First-principles data

According to r2SCAN+rVV10, a surface Si atom (bonded to 3 Co and 3 Si, and to C of the adsorbate; 0.1 Å below the adsorbate-free surface's top heavy atom) beside intact adsorbed pyrrole on pristine CoSi2(111) terminated by a complete Si–Co–Si triple layer (coverage = 0.91/nm2) has a shortest Si-Co bond distance of 2.27 angstrom, a longest Si–Co bond length of 2.30 angstrom, a minimum bond distance r_min(Si–Si) of 2.57 angstrom, a maximum Si–Si bond length of 2.60 angstrom and a Si–C bond length to the adsorbate of 2.14 angstrom.